According to r2SCAN+rVV10, Tl2MnGeTe4 (I-42m) (T/K = 300) has a median v_g (heat carriers, lowest-κ direction) of 0.82 km/s and a median lifetime of heat-carrying phonons along the direction of lowest thermal conductivity of 11 ps.
According to r2SCAN+U+rVV10, KMnBr3 (Pnma) (T/K = 300) has a median phonon group velocity (heat-carrying modes, κ_max direction) of 1.3 km/s and a median lifetime of heat-carrying phonons along the direction of highest thermal conductivity of 3.2 ps.